- decomposition of surface-bound CO2 to surface-bound CO and O on Rh(111) already carrying 9.9 O adatoms per nm², simulation cell of 1.01 nm² in the surface plane: harmonic transition-state theory on r2SCAN+rVV10//rev-vdW-DF2 (remark: the same calculation in rev-vdW-DF2 missed its lab check on clean surfaces' barriers; the layer rearranges into a higher form than its reference, and a lower one may exist; the search may have missed a lower arrangement of the layer; the slab's lower magnetic state isn't used) log10 of the reverse rate coefficient in s⁻¹ per surface site at 300 °C, for unit coverages of the reacting species 1.0
- the reaction CH3C(CH)NC* → CH3CCH* + CN* on Ni/Si-terminated NiSi(111): rev-vdW-DF2 (remark: not checked against measurements; the surface itself rearranges) ΔEr (each adsorbed species calculated separately) -0.53 eV
- the reaction CH2NCH2* → CH2NCH* + H* on Pt(111): rev-vdW-DF2 (remark: not checked against measurements) ΔEr (each adsorbed species calculated separately) -0.06 eV
- clean rutile TiO2(110) surface, reaction Ti(OiPr)* + iPrOH(g) → Ti(OiPr)2* + H* (on O) at a top Ti atom (originally bonded to 5 O), lateral cell area of 1.15 nm²: rev-vdW-DF2//r2SCAN+rVV10 (remark: not checked against measurements; a state may be metastable; sensitive to the slab's thickness) ligand uptake energy (negative = exothermic) 0.00 eV